Computed values

[r²SCAN+rVV10] antiparallel bilayer of boron phosphide with its upper layer shifted 1/6 of the cell's long diagonal from Ab Ac stacking, sites lettered from the bottom, anions in capitals, Ab Ba is at 1/3 (remark: not checked against measurements): energy relative to Ab Ba stacking = -5.82 meV per unit cell, interlayer spacing between the facing atomic planes = 3.971 Å